Relaxed structures from a DFT study of CH3 adsorbed on Si-terminated IrSi(011) (axes b < a < c) precovered with 10.2 F per nm²

They can include metastable forms and reference structures, such as a clean host or a free molecule. Learned potentials proposed many of the starting structures, and made any amorphous part.

A slab (F16Ir48Si48), relaxed in rev-vdW-DF2 with the first 48 atoms held:
112
Lattice="13.176 0 0 -5.5698 11.9409 0 0 0 22.5" pbc="T T F"
Si 6.923 2.416 6
Si -0.296 2.818 6
Si 2.237 5.401 6
Si 8.194 5.803 6
Si -2.449 8.386 6
Si 3.507 8.788 6
Si 6.04 11.371 6
Si -1.179 11.774 6
Ir 0.398 0.6 6.788
Ir 4.62 2.107 6.788
Ir 8.888 3.585 6.788
Ir -0.066 5.092 6.788
Ir 4.201 6.571 6.788
Ir 8.423 8.078 6.788
Ir -0.485 9.556 6.788
Ir 3.737 11.063 6.788
Ir 6.696 0.194 7.05
Ir 10.963 1.672 7.05
Ir 2.009 3.179 7.05
Ir 6.277 4.657 7.05
Ir -2.677 6.164 7.05
Ir 1.59 7.643 7.05
Ir 5.812 9.15 7.05
Ir -3.096 10.628 7.05
Si 2.703 0.961 7.837
Si 8.66 1.364 7.837
Si 11.193 3.947 7.837
Si 3.973 4.349 7.837
Si 6.506 6.932 7.837
Si -0.713 7.334 7.837
Si 1.82 9.917 7.837
Si 7.777 10.319 7.837
Si 12.434 0.724 8.916
Si 5.215 1.126 8.916
Si 7.747 3.709 8.916
Si 0.528 4.111 8.916
Si 3.061 6.694 8.916
Si 9.018 7.096 8.916
Si -1.625 9.68 8.916
Si 4.331 10.082 8.916
Ir 10.131 0.415 9.704
Ir 1.222 1.894 9.704
Ir 5.444 3.401 9.704
Ir 9.712 4.879 9.704
Ir 0.758 6.386 9.704
Ir 5.025 7.864 9.704
Ir -3.929 9.371 9.704
Ir 0.339 10.849 9.704
Ir 7.508 1.502 9.895
Ir 11.772 2.933 9.913
Ir 7.128 5.947 9.903
Ir -1.868 7.442 9.873
Ir 2.388 8.901 9.937
Ir -2.239 11.919 9.912
Ir 2.847 4.514 10.019
Ir 6.655 10.485 10.009
Si 3.526 2.276 10.721
Si 9.472 2.66 10.742
Si -1.181 5.232 10.703
Si 4.88 5.632 10.705
Si 7.336 8.244 10.706
Si 2.596 11.22 10.662
Si -4.474 11.59 10.722
Si 0.049 8.651 10.797
Si -0.11 1.967 11.841
Si 3.697 7.934 11.837
Si -3.105 8.47 11.84
Si 6.176 2.471 11.867
Si 8.533 5.084 11.888
Si 1.331 5.257 11.861
Si -0.81 11.084 11.922
Si 5.162 11.23 11.854
Ir 6.775 0.203 12.38
Ir 1.913 2.914 12.442
Ir -2.63 6.171 12.366
Ir 5.739 8.864 12.435
Ir 10.752 1.628 12.505
Ir 6.189 4.867 12.564
Ir 3.537 5.73 12.585
Ir 1.353 7.615 12.568
Ir -3.174 10.918 12.63
Ir 7.346 11.695 12.586
Ir 4.214 1.422 12.734
Ir -0.673 4.206 12.742
Ir 8.056 7.419 12.702
Ir 3.18 10.198 12.688
Ir 8.432 2.948 12.78
Ir -1.031 8.983 12.819
Si 5.885 6.853 13.94
Si 9.485 0.162 14.023
Si 1.995 0.965 13.977
Si 4.952 3.366 14.03
Si 10.407 3.743 14.009
Si 0.109 6.117 14.039
Si 8.75 9.358 14.015
Si 1.736 9.14 14.331
F 4.306 6.669 14.527
F 0.417 0.749 14.552
F 9.954 5.266 14.55
F 8.278 0.868 14.859
F 3.712 3.997 14.863
F -1.018 6.943 14.873
F 7.511 9.95 14.879
F 0.511 9.925 15.027
F 5.917 2.823 15.196
F 1.051 5.555 15.214
F -3.443 8.798 15.161
F 4.884 11.583 15.192
F 2.71 1.043 15.414
F 6.604 6.919 15.375
F 10.687 3.092 15.45
F 2.601 8.671 15.585

A slab (F16Ir48Si48), relaxed in rev-vdW-DF2 with the first 48 atoms held:
112
Lattice="13.176 0 0 -5.5698 11.9409 0 0 0 22.5" pbc="T T F"
Si 6.923 2.416 6
Si -0.296 2.818 6
Si 2.237 5.401 6
Si 8.194 5.803 6
Si -2.449 8.386 6
Si 3.507 8.788 6
Si 6.04 11.371 6
Si -1.179 11.774 6
Ir 0.398 0.6 6.788
Ir 4.62 2.107 6.788
Ir 8.888 3.585 6.788
Ir -0.066 5.092 6.788
Ir 4.201 6.571 6.788
Ir 8.423 8.078 6.788
Ir -0.485 9.556 6.788
Ir 3.737 11.063 6.788
Ir 6.696 0.194 7.05
Ir 10.963 1.672 7.05
Ir 2.009 3.179 7.05
Ir 6.277 4.657 7.05
Ir -2.677 6.164 7.05
Ir 1.59 7.643 7.05
Ir 5.812 9.15 7.05
Ir -3.096 10.628 7.05
Si 2.703 0.961 7.837
Si 8.66 1.364 7.837
Si 11.193 3.947 7.837
Si 3.973 4.349 7.837
Si 6.506 6.932 7.837
Si -0.713 7.334 7.837
Si 1.82 9.917 7.837
Si 7.777 10.319 7.837
Si 12.434 0.724 8.916
Si 5.215 1.126 8.916
Si 7.747 3.709 8.916
Si 0.528 4.111 8.916
Si 3.061 6.694 8.916
Si 9.018 7.096 8.916
Si -1.625 9.68 8.916
Si 4.331 10.082 8.916
Ir 10.131 0.415 9.704
Ir 1.222 1.894 9.704
Ir 5.444 3.401 9.704
Ir 9.712 4.879 9.704
Ir 0.758 6.386 9.704
Ir 5.025 7.864 9.704
Ir -3.929 9.371 9.704
Ir 0.339 10.849 9.704
Ir -1.362 2.953 9.906
Ir 2.824 4.475 9.922
Ir 7.077 5.897 9.911
Ir 2.429 8.924 9.897
Ir 6.63 10.438 9.892
Ir -2.282 11.894 9.919
Ir 7.528 1.503 10.002
Ir -1.856 7.486 10.023
Si 3.488 2.263 10.71
Si 9.572 2.64 10.697
Si -1.161 5.252 10.711
Si 4.794 5.651 10.725
Si 7.309 8.201 10.674
Si 0.177 8.611 10.686
Si 2.633 11.207 10.727
Si -4.592 11.633 10.727
Si 6.011 2.153 11.838
Si 3.798 8.018 11.837
Si -0.98 10.883 11.819
Si 5.168 11.358 11.795
Si 0.01 2.019 11.897
Si 8.28 4.928 11.892
Si 1.485 5.42 11.852
Si -3.366 8.201 11.912
Ir 1.984 3.113 12.382
Ir 5.982 4.415 12.438
Ir 10.363 5.786 12.432
Ir 8.215 2.667 12.544
Ir 1.458 7.822 12.549
Ir 5.889 9.081 12.467
Ir -3.317 10.596 12.471
Ir 1.045 11.786 12.464
Ir 10.861 1.823 12.579
Ir -1.166 8.686 12.57
Ir 4.014 1.16 12.719
Ir -0.505 4.372 12.715
Ir 7.89 7.235 12.678
Ir 3.31 10.278 12.731
Ir 7.285 11.716 12.666
Ir 3.763 5.892 12.77
Si 8.021 9.479 13.637
Si 10.456 3.808 13.937
Si 9.678 0.272 14.042
Si 0.187 6.328 14.001
Si 1.123 9.797 13.971
Si 4.924 2.978 14.114
Si 5.181 7.381 14.053
F 1.653 3.116 14.311
Si 2.553 0.066 14.356
F 8.88 3.607 14.527
F -0.457 9.594 14.54
F -1.1 6.953 14.784
F 8.477 0.868 14.938
F 6.363 6.61 14.868
F 1.195 0.587 15.025
F 6.006 2.337 15.114
F 3.997 3.834 15.104
F 5.13 11.635 15.144
F 1.131 5.858 15.206
F 4.312 8.017 15.24
F 8.089 9.487 15.24
F 11.178 3.907 15.369
F 1.827 9.871 15.41
F -2.128 11.577 15.607

A slab (F16Ir48Si48), relaxed in rev-vdW-DF2 with the first 48 atoms held:
112
Lattice="13.176 0 0 -5.5698 11.9409 0 0 0 22.5" pbc="T T F"
Si 6.923 2.416 6
Si -0.296 2.818 6
Si 2.237 5.401 6
Si 8.194 5.803 6
Si -2.449 8.386 6
Si 3.507 8.788 6
Si 6.04 11.371 6
Si -1.179 11.774 6
Ir 0.398 0.6 6.788
Ir 4.62 2.107 6.788
Ir 8.888 3.585 6.788
Ir -0.066 5.092 6.788
Ir 4.201 6.571 6.788
Ir 8.423 8.078 6.788
Ir -0.485 9.556 6.788
Ir 3.737 11.063 6.788
Ir 6.696 0.194 7.05
Ir 10.963 1.672 7.05
Ir 2.009 3.179 7.05
Ir 6.277 4.657 7.05
Ir -2.677 6.164 7.05
Ir 1.59 7.643 7.05
Ir 5.812 9.15 7.05
Ir -3.096 10.628 7.05
Si 2.703 0.961 7.837
Si 8.66 1.364 7.837
Si 11.193 3.947 7.837
Si 3.973 4.349 7.837
Si 6.506 6.932 7.837
Si -0.713 7.334 7.837
Si 1.82 9.917 7.837
Si 7.777 10.319 7.837
Si 12.434 0.724 8.916
Si 5.215 1.126 8.916
Si 7.747 3.709 8.916
Si 0.528 4.111 8.916
Si 3.061 6.694 8.916
Si 9.018 7.096 8.916
Si -1.625 9.68 8.916
Si 4.331 10.082 8.916
Ir 10.131 0.415 9.704
Ir 1.222 1.894 9.704
Ir 5.444 3.401 9.704
Ir 9.712 4.879 9.704
Ir 0.758 6.386 9.704
Ir 5.025 7.864 9.704
Ir -3.929 9.371 9.704
Ir 0.339 10.849 9.704
Ir 11.794 2.943 9.9
Ir 7.108 5.928 9.9
Ir 2.421 8.914 9.901
Ir -2.265 11.899 9.901
Ir 7.525 1.518 10.005
Ir 2.838 4.504 10.004
Ir -1.848 7.489 10.005
Ir 6.641 10.474 10.005
Si 3.499 2.254 10.725
Si 9.543 2.654 10.694
Si -1.188 5.239 10.724
Si 4.857 5.64 10.694
Si 7.302 8.224 10.724
Si 0.17 8.625 10.694
Si 2.616 11.209 10.725
Si -4.516 11.61 10.694
Si 6.024 2.3 11.83
Si 1.337 5.285 11.829
Si -3.349 8.271 11.829
Si 5.14 11.256 11.829
Si -0.083 1.984 11.852
Si 8.406 4.97 11.853
Si 3.72 7.955 11.853
Si -0.965 10.94 11.853
Ir 10.756 1.763 12.544
Ir 1.945 2.89 12.473
Ir 6.069 4.748 12.544
Ir 10.433 5.875 12.472
Ir 1.382 7.732 12.544
Ir 5.747 8.86 12.473
Ir -3.304 10.718 12.544
Ir 1.061 11.846 12.473
Ir 8.183 2.756 12.569
Ir 3.496 5.74 12.568
Ir -1.19 8.726 12.568
Ir 7.3 11.711 12.568
Ir 4.134 1.271 12.72
Ir -0.553 4.256 12.72
Ir 7.937 7.242 12.72
Ir 3.251 10.227 12.72
Si 1.983 0.786 13.938
Si 10.473 3.77 13.939
Si 5.785 6.754 13.939
Si 1.1 9.739 13.939
Si 9.546 0.25 14.018
Si 4.859 3.235 14.017
Si 0.172 6.219 14.017
Si 8.662 9.206 14.016
F 0.412 0.685 14.549
F 8.902 3.671 14.549
F 4.216 6.652 14.55
F -0.471 9.639 14.55
F 8.3 0.899 14.833
F 3.613 3.883 14.833
F -1.073 6.868 14.832
F 7.416 9.855 14.831
F 5.814 2.702 15.192
F 1.127 5.686 15.192
F -3.56 8.671 15.191
F 4.931 11.658 15.192
F 2.72 0.815 15.37
F 11.211 3.799 15.37
F 6.525 6.781 15.369
F 1.838 9.766 15.37

A slab (CF16H3Ir48Si48), relaxed in rev-vdW-DF2 with the first 48 atoms held:
116
Lattice="13.176 0 0 -5.5698 11.9409 0 0 0 22.5" pbc="T T F"
Si 6.923 2.416 6
Si -0.296 2.818 6
Si 2.237 5.401 6
Si 8.194 5.803 6
Si -2.449 8.386 6
Si 3.507 8.788 6
Si 6.04 11.371 6
Si -1.179 11.774 6
Ir 0.398 0.6 6.788
Ir 4.62 2.107 6.788
Ir 8.888 3.585 6.788
Ir -0.066 5.092 6.788
Ir 4.201 6.571 6.788
Ir 8.423 8.078 6.788
Ir -0.485 9.556 6.788
Ir 3.737 11.063 6.788
Ir 6.696 0.194 7.05
Ir 10.963 1.672 7.05
Ir 2.009 3.179 7.05
Ir 6.277 4.657 7.05
Ir -2.677 6.164 7.05
Ir 1.59 7.643 7.05
Ir 5.812 9.15 7.05
Ir -3.096 10.628 7.05
Si 2.703 0.961 7.837
Si 8.66 1.364 7.837
Si 11.193 3.947 7.837
Si 3.973 4.349 7.837
Si 6.506 6.932 7.837
Si -0.713 7.334 7.837
Si 1.82 9.917 7.837
Si 7.777 10.319 7.837
Si 12.434 0.724 8.916
Si 5.215 1.126 8.916
Si 7.747 3.709 8.916
Si 0.528 4.111 8.916
Si 3.061 6.694 8.916
Si 9.018 7.096 8.916
Si -1.625 9.68 8.916
Si 4.331 10.082 8.916
Ir 10.131 0.415 9.704
Ir 1.222 1.894 9.704
Ir 5.444 3.401 9.704
Ir 9.712 4.879 9.704
Ir 0.758 6.386 9.704
Ir 5.025 7.864 9.704
Ir -3.929 9.371 9.704
Ir 0.339 10.849 9.704
Ir 7.123 5.906 9.821
Ir 7.498 1.446 9.93
Ir 11.785 2.943 9.929
Ir 2.806 4.486 9.867
Ir -1.912 7.436 9.907
Ir 2.432 8.906 9.857
Ir 3.329 0.019 9.977
Ir 6.647 10.455 10.016
Si 4.824 5.631 10.571
Si 7.282 8.235 10.634
Si 0.17 8.555 10.636
Si 3.494 2.314 10.674
Si 9.45 2.721 10.674
Si -1.165 5.256 10.661
Si 2.628 11.17 10.707
Si -4.51 11.627 10.668
Si -0.045 1.946 11.835
Si 6.116 2.298 11.824
Si -3.478 8.201 11.882
Si -0.924 10.938 11.864
Si 5.318 11.094 11.908
Ir 5.372 8.612 12.293
Ir 10.765 1.555 12.386
Ir 6.2 4.582 12.366
Ir -3.201 10.448 12.354
Ir 10.393 5.898 12.463
Ir 7.787 6.939 12.47
Ir 1.389 7.395 12.534
Ir -1.122 8.621 12.545
Ir 2.005 3.026 12.586
Ir -0.473 4.292 12.642
Ir 3.723 5.966 12.592
Ir 7.485 11.681 12.61
Ir 1.082 11.934 12.56
Ir 4.2 1.286 12.744
Ir 8.348 2.76 12.682
Ir 3.273 10.39 12.829
Si 4.266 3.721 13.479
Si 1.613 5.167 13.528
Si 0.856 9.591 13.524
Si 10.63 3.603 13.617
Si 8.373 4.908 13.566
Si -0.718 6.506 13.613
Si 3.377 8.138 13.595
Si 5.757 6.667 13.671
Si 9.677 0.303 14.122
H 6.481 0.284 14.376
C 5.468 0.924 14.402
F 0.728 0.63 14.561
Si -3.483 9.963 14.63
Si 1.462 2.123 14.668
H 5.846 1.823 14.9
H 4.849 0.295 15.061
F 8.629 1.002 15.137
F 4.441 3.79 15.072
F 1.777 5.231 15.127
F -2.94 8.512 15.071
F 0.739 9.744 15.121
F 8.148 9.928 15.081
F 10.673 3.592 15.215
F 8.267 5.038 15.164
F -0.744 6.572 15.208
F 3.393 8.166 15.199
F 5.185 11.634 15.154
F 5.806 6.688 15.261
F 0.328 2.899 15.477
F -2.723 10.963 15.625
F 2.625 1.836 15.71

A slab (CF16H3Ir48Si48), relaxed in rev-vdW-DF2 with the first 48 atoms held:
116
Lattice="13.176 0 0 -5.5698 11.9409 0 0 0 22.5" pbc="T T F"
Si 6.923 2.416 6
Si -0.296 2.818 6
Si 2.237 5.401 6
Si 8.194 5.803 6
Si -2.449 8.386 6
Si 3.507 8.788 6
Si 6.04 11.371 6
Si -1.179 11.774 6
Ir 0.398 0.6 6.788
Ir 4.62 2.107 6.788
Ir 8.888 3.585 6.788
Ir -0.066 5.092 6.788
Ir 4.201 6.571 6.788
Ir 8.423 8.078 6.788
Ir -0.485 9.556 6.788
Ir 3.737 11.063 6.788
Ir 6.696 0.194 7.05
Ir 10.963 1.672 7.05
Ir 2.009 3.179 7.05
Ir 6.277 4.657 7.05
Ir -2.677 6.164 7.05
Ir 1.59 7.643 7.05
Ir 5.812 9.15 7.05
Ir -3.096 10.628 7.05
Si 2.703 0.961 7.837
Si 8.66 1.364 7.837
Si 11.193 3.947 7.837
Si 3.973 4.349 7.837
Si 6.506 6.932 7.837
Si -0.713 7.334 7.837
Si 1.82 9.917 7.837
Si 7.777 10.319 7.837
Si 12.434 0.724 8.916
Si 5.215 1.126 8.916
Si 7.747 3.709 8.916
Si 0.528 4.111 8.916
Si 3.061 6.694 8.916
Si 9.018 7.096 8.916
Si -1.625 9.68 8.916
Si 4.331 10.082 8.916
Ir 10.131 0.415 9.704
Ir 1.222 1.894 9.704
Ir 5.444 3.401 9.704
Ir 9.712 4.879 9.704
Ir 0.758 6.386 9.704
Ir 5.025 7.864 9.704
Ir -3.929 9.371 9.704
Ir 0.339 10.849 9.704
Ir 2.44 8.889 9.835
Ir 7.48 1.442 9.944
Ir 11.777 2.947 9.897
Ir 2.805 4.474 9.868
Ir 7.113 5.934 9.863
Ir -1.869 7.475 9.904
Ir -2.233 11.939 9.907
Ir 6.641 10.474 10.038
Si 4.8 5.625 10.556
Si 0.186 8.597 10.607
Si 3.499 2.274 10.693
Si 9.492 2.619 10.68
Si -1.091 5.234 10.701
Si 7.294 8.251 10.7
Si 2.603 11.174 10.651
Si -4.493 11.651 10.68
Si -0.046 2.019 11.808
Si 8.512 4.891 11.836
Si 6.122 2.207 11.905
Si -3.391 8.304 11.891
Si 5.212 11.206 11.877
Ir 6.099 4.626 12.32
Ir 5.345 8.652 12.292
Ir 0.668 11.602 12.303
Ir -2.632 6.085 12.386
Ir 10.808 1.702 12.488
Ir 7.861 7.014 12.538
Ir 1.421 7.505 12.51
Ir -1.025 8.885 12.545
Ir -3.336 10.504 12.501
Ir 1.964 3.082 12.597
Ir 3.686 6.024 12.571
Ir 7.392 11.758 12.566
Ir 8.34 2.79 12.664
Ir 3.171 10.326 12.734
Ir -0.564 4.303 12.759
Ir 4.157 1.437 12.905
Si 1.548 5.253 13.464
Si 4.181 3.838 13.557
Si 10.363 3.863 13.606
Si 5.789 6.627 13.636
Si -0.649 6.731 13.587
Si -1.373 11.061 13.571
Si 3.438 8.13 13.668
Si 1.015 9.598 13.668
Si 9.506 0.299 13.989
F 0.429 0.808 14.553
Si -4.275 9.921 14.57
F 7.271 9.942 14.565
Si 1.263 2.245 14.665
F 8.302 1.093 14.759
C 5.324 1.554 14.776
H 5.951 2.45 14.834
H 5.972 0.686 14.914
F 9.233 8.402 14.991
F 4.191 4.058 15.148
F 1.689 5.355 15.069
F 10.234 4.002 15.196
F 5.865 6.681 15.229
F -0.734 6.832 15.179
F -1.301 10.942 15.172
F 4.828 11.717 15.217
F 3.479 8.124 15.265
F 1.002 9.623 15.266
F 0.156 3.103 15.439
H 4.53 1.565 15.53
F 2.354 1.879 15.763
F -3.9 10.774 15.857

A slab (F16Ir48Si48), relaxed in rev-vdW-DF2 with the first 48 atoms held:
112
Lattice="13.176 0 0 -5.5698 11.9409 0 0 0 22.5" pbc="T T F"
Si 6.923 2.416 6
Si -0.296 2.818 6
Si 2.237 5.401 6
Si 8.194 5.803 6
Si -2.449 8.386 6
Si 3.507 8.788 6
Si 6.04 11.371 6
Si -1.179 11.774 6
Ir 0.398 0.6 6.788
Ir 4.62 2.107 6.788
Ir 8.888 3.585 6.788
Ir -0.066 5.092 6.788
Ir 4.201 6.571 6.788
Ir 8.423 8.078 6.788
Ir -0.485 9.556 6.788
Ir 3.737 11.063 6.788
Ir 6.696 0.194 7.05
Ir 10.963 1.672 7.05
Ir 2.009 3.179 7.05
Ir 6.277 4.657 7.05
Ir -2.677 6.164 7.05
Ir 1.59 7.643 7.05
Ir 5.812 9.15 7.05
Ir -3.096 10.628 7.05
Si 2.703 0.961 7.837
Si 8.66 1.364 7.837
Si 11.193 3.947 7.837
Si 3.973 4.349 7.837
Si 6.506 6.932 7.837
Si -0.713 7.334 7.837
Si 1.82 9.917 7.837
Si 7.777 10.319 7.837
Si 12.434 0.724 8.916
Si 5.215 1.126 8.916
Si 7.747 3.709 8.916
Si 0.528 4.111 8.916
Si 3.061 6.694 8.916
Si 9.018 7.096 8.916
Si -1.625 9.68 8.916
Si 4.331 10.082 8.916
Ir 10.131 0.415 9.704
Ir 1.222 1.894 9.704
Ir 5.444 3.401 9.704
Ir 9.712 4.879 9.704
Ir 0.758 6.386 9.704
Ir 5.025 7.864 9.704
Ir -3.929 9.371 9.704
Ir 0.339 10.849 9.704
Ir 2.437 8.887 9.835
Ir -2.248 11.902 9.849
Ir 11.781 2.95 9.905
Ir 2.804 4.474 9.86
Ir 7.109 5.932 9.863
Ir -1.863 7.485 9.912
Ir 7.483 1.454 9.951
Ir 6.64 10.481 10.05
Si 3.485 2.252 10.649
Si 4.782 5.63 10.582
Si 0.189 8.596 10.627
Si 2.612 11.179 10.636
Si 9.494 2.62 10.695
Si -1.093 5.239 10.705
Si 7.292 8.256 10.697
Si -4.489 11.655 10.687
Si -0.018 2.053 11.832
Si 8.525 4.899 11.838
Si 6.122 2.204 11.95
Si -3.389 8.326 11.894
Si 5.217 11.212 11.895
Ir 6.126 4.634 12.314
Ir 5.335 8.646 12.297
Ir 0.637 11.626 12.277
Ir -2.635 6.107 12.384
Ir 10.813 1.713 12.501
Ir 7.862 7.028 12.535
Ir 1.427 7.501 12.535
Ir -3.311 10.527 12.514
Ir 1.957 3.153 12.626
Ir 3.694 5.964 12.636
Ir -1.014 8.916 12.572
Ir 7.403 11.778 12.574
Ir 4.075 1.474 12.739
Ir 8.35 2.803 12.687
Ir 3.155 10.318 12.717
Ir -0.565 4.345 12.785
Si 4.278 3.731 13.569
Si 10.376 3.876 13.62
Si 1.538 5.276 13.556
Si 5.798 6.624 13.649
Si -0.66 6.755 13.608
Si -1.34 11.136 13.565
Si 3.442 8.112 13.669
Si 1.015 9.627 13.677
Si 9.422 0.317 13.963
F 0.452 0.822 14.547
Si -4.239 9.929 14.582
F 7.31 9.975 14.591
F 8.163 1.089 14.674
Si 1.391 2.198 14.673
F 9.251 8.401 14.983
F 4.405 3.796 15.164
F 10.253 4.017 15.21
F 1.715 5.396 15.152
F 5.888 6.681 15.241
F -0.754 6.858 15.2
F -1.206 11.267 15.155
F 4.716 11.777 15.226
F 3.487 8.144 15.266
F 0.987 9.654 15.273
F 2.583 1.68 15.589
F 0.425 3.051 15.612
F -3.821 10.762 15.867
